Calculated properties

formula, symmetry, method, computed band gap [eV]
3R-molybdenum disulfide, -, GW (G0W0@PBE), 1.3
Ce₂YScO₆, "P3m1, no. 156", PBE, 0.0